First-principles data

We ran DFT (r2SCAN) on Ge3Si4C3 (R3m) (at 6 GPa) and found that its computed VBM–CBM gap is 0.00 eV. We ran DFT (r2SCAN) on tetragonal ordered Ni3Sn0.25Si0.75 (P4/mmm) and found that its mass density is 8.612 g cm⁻³, its mean nearest-neighbor separation is 2.443 angstrom, its lattice parameter along the a axis is 3.532 angstrom, its c is 14.02 angstrom and its average nearest-neighbor distance at the 12-coordinate Sn site is 2.586 angstrom. We ran DFT (r2SCAN) on Ca2Au4Zn3Ga (P-4m2) (-4.5% uniaxial strain along [110]) and found that its volume per atom is 19.8 Å3/atom. When In2Ga4AsPSb4 (Cm) is calculated with DFT (r2SCAN), the average nearest-neighbor distance at the 4-coordinate Ga site is 2.621 angstrom. We ran r2SCAN+D3(BJ) on trigonal HfSe4Sn (P-3m1) and found that its lowest optical phonon frequency at Γ (imaginary shown as negative) is 20.30 1/cm. We ran GW (G₀W₀@HSE06) on ilmenite CdO3Sn (R-3) and found that its computed E_g (direct) is 3.211 eV. Measurements on CdO3Sn (R-3) find a band gap of 3.07 eV (ilmenite). We ran DFT-PBEsol on monoclinic Cd6S2SeTe3 (C2/m) and found that its E_f is -0.35 eV per atom. When MnCuSi2 (P21) is calculated with DFT (r2SCAN), the mass density is 6.286 g cm⁻³, the mean nearest-neighbor separation is 2.300 angstrom, the lattice parameter along the a axis is 4.485 angstrom, the cell parameter along the b axis is 4.566 angstrom, the c is 4.506 angstrom and the ∠(a, c) of the conventional cell is 90.11 °.